[r2SCAN meta-GGA] ZnAu2La8 in C2/m: width of hyperbolic range = 0.00 eV, mean interband ε2 from 800 to 2500 nm = 52
[r2SCAN meta-GGA] Ca4Ga2Sn5 in P2/m: width of hyperbolic range = 0.00 eV, mean interband ε2 from 800 to 2500 nm = 29
[r2SCAN meta-GGA] In3Ni5Ge2 in Cmcm: width of hyperbolic range = 0.00 eV, mean interband ε2 from 800 to 2500 nm = 30
[r2SCAN+rVV10] BiPt2Te in P-3m1: width of hyperbolic range = 0.00 eV, mean interband ε2 from 800 to 2500 nm = 35